Y7Rh3 in P63mc was studied in PBE, where its shear modulus equals 21 GPa and its Young's modulus of elasticity equals 57 GPa.
Pd12Te5 in I4/m was studied in r2SCAN, where its shear modulus equals 14 GPa and its Young's modulus of elasticity equals 41 GPa.
Within r2SCAN, HLaOSe in #129 is found to have a shear modulus of 12 GPa and a Young's modulus of elasticity of 31 GPa.
Within r²SCAN+rVV10, RbMn2AlO6 in P1 is found to have a shear modulus of 39 GPa and a Young's modulus of elasticity of 101 GPa.
Within r2SCAN, MgCuP in Pnma is found to have a shear modulus of 55 GPa and a Young's modulus of elasticity of 140 GPa.
CdInPt₄Tm₂ in #123 was studied in PBE, where its shear modulus equals 23.9 GPa and its Young's modulus of elasticity equals 67 GPa.
BN in F-43m was studied in r2SCAN, where its shear modulus equals 403 GPa and its Young's modulus of elasticity equals 901 GPa. As measured, it has a shear modulus of 409 GPa (cubic) and a Young's modulus of 850 GPa (cubic, ceramic, 298 K).
Within r2SCAN, L21 AlCu₂Zr is found to have a shear modulus of 55.3 GPa and a Young's modulus of elasticity of 147 GPa.